DFT results

Li4TlBiO6 [C2]; r²SCAN; mean Bader basin volume V_Bader of Li 3.3 Å^3; mean Bader basin volume V_Bader of Tl 15.0 Å^3; mean Bader basin volume V_Bader of Bi 12.2 Å^3; mean Bader basin volume V_Bader of O 15.0 Å^3
C18H17N3O2 [P-1]; r²SCAN+rVV10; mean Bader basin volume V_Bader of C 10.2 Å^3; mean Bader basin volume V_Bader of H 6.5 Å^3; mean Bader basin volume V_Bader of O 16.3 Å^3; mean Bader basin volume V_Bader of N 12.0 Å^3